| crystal | symmetry | case | method | remark | result |
|---|---|---|---|---|---|
| ordered Mg0.25Hg0.5Zn0.25Se | I-4, no. 82 | temperature: 300, mass of: Hg, mass: 112.4 | Boltzmann equation in r2SCAN+rVV10, with Hg's mass set to 112.4 | - | mean lattice thermal conductivity at 300 K by the Boltzmann equation in r2SCAN, with one element's mass changed 0.91 W/(m K); lattice thermal conductivity in its best direction at 300 K by the Boltzmann equation in r2SCAN, with one element's mass changed 1.01 W/(m K); lattice thermal conductivity in its worst direction at 300 K by the Boltzmann equation in r2SCAN, with one element's mass changed 0.86 W/(m K); ratio of the best direction's lattice thermal conductivity to the worst's at 300 K by the Boltzmann equation in r2SCAN, with one element's mass changed 1.18; mean lattice thermal conductivity with one isotope of each element at 300 K by the Boltzmann equation in r2SCAN, with one element's mass changed 0.92 W/(m K); mean width of the phonons, as a share of their frequency, at 300 K by the Boltzmann equation in r2SCAN, with one element's mass changed 5.70 % |
| Li2MgH4 | Pbam, no. 55 | temperature: 300, mass of: Li, mass: 2.0 | Boltzmann equation in r2SCAN+rVV10, with Li's mass set to 2 | - | mean lattice thermal conductivity at 300 K by the Boltzmann equation in r2SCAN, with one element's mass changed 10.13 W/(m K); lattice thermal conductivity in its best direction at 300 K by the Boltzmann equation in r2SCAN, with one element's mass changed 15.01 W/(m K); lattice thermal conductivity in its worst direction at 300 K by the Boltzmann equation in r2SCAN, with one element's mass changed 7.49 W/(m K); ratio of the best direction's lattice thermal conductivity to the worst's at 300 K by the Boltzmann equation in r2SCAN, with one element's mass changed 2.00; mean lattice thermal conductivity with one isotope of each element at 300 K by the Boltzmann equation in r2SCAN, with one element's mass changed 10.56 W/(m K); mean width of the phonons, as a share of their frequency, at 300 K by the Boltzmann equation in r2SCAN, with one element's mass changed 5.24 % |
| AgCuInGaTe4 | I-4, no. 82 | temperature: 300, mass of: Ag, mass: 63.5 | Boltzmann equation in r2SCAN, with Ag's mass set to 63.5 | - | mean lattice thermal conductivity at 300 K by the Boltzmann equation in r2SCAN, with one element's mass changed 4.62 W/(m K); lattice thermal conductivity in its best direction at 300 K by the Boltzmann equation in r2SCAN, with one element's mass changed 4.72 W/(m K); lattice thermal conductivity in its worst direction at 300 K by the Boltzmann equation in r2SCAN, with one element's mass changed 4.43 W/(m K); ratio of the best direction's lattice thermal conductivity to the worst's at 300 K by the Boltzmann equation in r2SCAN, with one element's mass changed 1.06; mean lattice thermal conductivity with one isotope of each element at 300 K by the Boltzmann equation in r2SCAN, with one element's mass changed 4.66 W/(m K); mean width of the phonons, as a share of their frequency, at 300 K by the Boltzmann equation in r2SCAN, with one element's mass changed 1.80 % |
| ordered Ga0.2Al0.8Sb | Imm2, no. 44 | temperature: 300, mass of: Ga, mass: 27.0 | Boltzmann equation in r2SCAN, with Ga's mass set to 27 | - | mean lattice thermal conductivity at 300 K by the Boltzmann equation in r2SCAN, with one element's mass changed 48.49 W/(m K); lattice thermal conductivity in its best direction at 300 K by the Boltzmann equation in r2SCAN, with one element's mass changed 53.65 W/(m K); lattice thermal conductivity in its worst direction at 300 K by the Boltzmann equation in r2SCAN, with one element's mass changed 41.58 W/(m K); ratio of the best direction's lattice thermal conductivity to the worst's at 300 K by the Boltzmann equation in r2SCAN, with one element's mass changed 1.29; mean lattice thermal conductivity with one isotope of each element at 300 K by the Boltzmann equation in r2SCAN, with one element's mass changed 50.55 W/(m K); mean width of the phonons, as a share of their frequency, at 300 K by the Boltzmann equation in r2SCAN, with one element's mass changed 0.19 % |
| Cu2ZnSiSe3S | Cm, no. 8 | temperature: 300, mass of: Si, mass: 72.6 | Boltzmann equation in r2SCAN, with Si's mass set to 72.6 | - | mean lattice thermal conductivity at 300 K by the Boltzmann equation in r2SCAN, with one element's mass changed 5.67 W/(m K); lattice thermal conductivity in its best direction at 300 K by the Boltzmann equation in r2SCAN, with one element's mass changed 5.78 W/(m K); lattice thermal conductivity in its worst direction at 300 K by the Boltzmann equation in r2SCAN, with one element's mass changed 5.58 W/(m K); ratio of the best direction's lattice thermal conductivity to the worst's at 300 K by the Boltzmann equation in r2SCAN, with one element's mass changed 1.04; mean lattice thermal conductivity with one isotope of each element at 300 K by the Boltzmann equation in r2SCAN, with one element's mass changed 5.72 W/(m K); mean width of the phonons, as a share of their frequency, at 300 K by the Boltzmann equation in r2SCAN, with one element's mass changed 2.45 % |
| CaBeSn2As4 | I-4, no. 82 | temperature: 300, mass of: Ca, mass: 24.3 | Boltzmann equation in r2SCAN+rVV10, with Ca's mass set to 24.3 | - | mean lattice thermal conductivity at 300 K by the Boltzmann equation in r2SCAN, with one element's mass changed 2.14 W/(m K); lattice thermal conductivity in its best direction at 300 K by the Boltzmann equation in r2SCAN, with one element's mass changed 2.31 W/(m K); lattice thermal conductivity in its worst direction at 300 K by the Boltzmann equation in r2SCAN, with one element's mass changed 1.79 W/(m K); ratio of the best direction's lattice thermal conductivity to the worst's at 300 K by the Boltzmann equation in r2SCAN, with one element's mass changed 1.29; mean lattice thermal conductivity with one isotope of each element at 300 K by the Boltzmann equation in r2SCAN, with one element's mass changed 2.15 W/(m K); mean width of the phonons, as a share of their frequency, at 300 K by the Boltzmann equation in r2SCAN, with one element's mass changed 1.77 % |
| Ce5Ti2O12 | C2/m, no. 12 | temperature: 300, mass of: Ti, mass: 140.0 | Boltzmann equation in r2SCAN, with Ti's mass set to 140 | without scattering by electrons or spins; metallic, and in good metals electrons carry most of the heat; the lattice part leaves out scattering by electrons, so may be too high | mean lattice thermal conductivity at 300 K by the Boltzmann equation in r2SCAN, with one element's mass changed 3.88 W/(m K); lattice thermal conductivity in its best direction at 300 K by the Boltzmann equation in r2SCAN, with one element's mass changed 4.76 W/(m K); lattice thermal conductivity in its worst direction at 300 K by the Boltzmann equation in r2SCAN, with one element's mass changed 3.19 W/(m K); ratio of the best direction's lattice thermal conductivity to the worst's at 300 K by the Boltzmann equation in r2SCAN, with one element's mass changed 1.49; mean lattice thermal conductivity with one isotope of each element at 300 K by the Boltzmann equation in r2SCAN, with one element's mass changed 3.89 W/(m K); lattice thermal conductivity along a at 300 K by the Boltzmann equation in r2SCAN, with one element's mass changed 3.50 W/(m K) |
| spinel CoCr2O4 | Fd-3m | temperature: 300, mass of: Cr, mass: 69.7 | Boltzmann equation in r2SCAN, with Cr's mass set to 69.7 | without scattering by spins | mean lattice thermal conductivity at 300 K by the Boltzmann equation in r2SCAN, with one element's mass changed 50.21 W/(m K); lattice thermal conductivity in its best direction at 300 K by the Boltzmann equation in r2SCAN, with one element's mass changed 50.21 W/(m K); lattice thermal conductivity in its worst direction at 300 K by the Boltzmann equation in r2SCAN, with one element's mass changed 50.21 W/(m K); ratio of the best direction's lattice thermal conductivity to the worst's at 300 K by the Boltzmann equation in r2SCAN, with one element's mass changed 1.00; mean lattice thermal conductivity with one isotope of each element at 300 K by the Boltzmann equation in r2SCAN, with one element's mass changed 50.68 W/(m K); lattice thermal conductivity along a at 300 K by the Boltzmann equation in r2SCAN, with one element's mass changed 50.21 W/(m K) |
| ordered AuIn0.5Ga0.5O2 | P-3m1, no. 164 | temperature: 300, mass of: Au, mass: 107.9 | Boltzmann equation in r2SCAN, with Au's mass set to 107.9 | - | mean lattice thermal conductivity at 300 K by the Boltzmann equation in r2SCAN, with one element's mass changed 14.10 W/(m K); lattice thermal conductivity in its best direction at 300 K by the Boltzmann equation in r2SCAN, with one element's mass changed 21.47 W/(m K); lattice thermal conductivity in its worst direction at 300 K by the Boltzmann equation in r2SCAN, with one element's mass changed 10.42 W/(m K); ratio of the best direction's lattice thermal conductivity to the worst's at 300 K by the Boltzmann equation in r2SCAN, with one element's mass changed 2.06; mean lattice thermal conductivity with one isotope of each element at 300 K by the Boltzmann equation in r2SCAN, with one element's mass changed 14.15 W/(m K); mean width of the phonons, as a share of their frequency, at 300 K by the Boltzmann equation in r2SCAN, with one element's mass changed 2.03 % |
| BaGd2O4 | Pnma | temperature: 300, mass of: Ba, mass: 87.6 | Boltzmann equation in r2SCAN, with Ba's mass set to 87.6 | without scattering by spins | mean lattice thermal conductivity at 300 K by the Boltzmann equation in r2SCAN, with one element's mass changed 4.65 W/(m K); lattice thermal conductivity in its best direction at 300 K by the Boltzmann equation in r2SCAN, with one element's mass changed 7.47 W/(m K); lattice thermal conductivity in its worst direction at 300 K by the Boltzmann equation in r2SCAN, with one element's mass changed 3.06 W/(m K); ratio of the best direction's lattice thermal conductivity to the worst's at 300 K by the Boltzmann equation in r2SCAN, with one element's mass changed 2.44; mean lattice thermal conductivity with one isotope of each element at 300 K by the Boltzmann equation in r2SCAN, with one element's mass changed 4.69 W/(m K); lattice thermal conductivity along a at 300 K by the Boltzmann equation in r2SCAN, with one element's mass changed 3.44 W/(m K) |
| Sc2In4O9 | P-3c1, no. 165 | temperature: 300, mass of: Sc, mass: 114.8 | Boltzmann equation in r2SCAN, with Sc's mass set to 114.8 | - | mean lattice thermal conductivity at 300 K by the Boltzmann equation in r2SCAN, with one element's mass changed 13.00 W/(m K); lattice thermal conductivity in its best direction at 300 K by the Boltzmann equation in r2SCAN, with one element's mass changed 13.33 W/(m K); lattice thermal conductivity in its worst direction at 300 K by the Boltzmann equation in r2SCAN, with one element's mass changed 12.83 W/(m K); ratio of the best direction's lattice thermal conductivity to the worst's at 300 K by the Boltzmann equation in r2SCAN, with one element's mass changed 1.04; mean lattice thermal conductivity with one isotope of each element at 300 K by the Boltzmann equation in r2SCAN, with one element's mass changed 13.09 W/(m K); mean width of the phonons, as a share of their frequency, at 300 K by the Boltzmann equation in r2SCAN, with one element's mass changed 1.96 % |
| antiperovskite lithium oxide bromide | Pm-3m, no. 221 | temperature: 300, mass of: Br, mass: 35.5 | Boltzmann equation in r2SCAN, with Br's mass set to 35.5 | - | mean lattice thermal conductivity at 300 K by the Boltzmann equation in r2SCAN, with one element's mass changed 6.68 W/(m K); lattice thermal conductivity in its best direction at 300 K by the Boltzmann equation in r2SCAN, with one element's mass changed 6.68 W/(m K); lattice thermal conductivity in its worst direction at 300 K by the Boltzmann equation in r2SCAN, with one element's mass changed 6.68 W/(m K); ratio of the best direction's lattice thermal conductivity to the worst's at 300 K by the Boltzmann equation in r2SCAN, with one element's mass changed 1.00; mean lattice thermal conductivity with one isotope of each element at 300 K by the Boltzmann equation in r2SCAN, with one element's mass changed 6.82 W/(m K); mean width of the phonons, as a share of their frequency, at 300 K by the Boltzmann equation in r2SCAN, with one element's mass changed 2.96 % |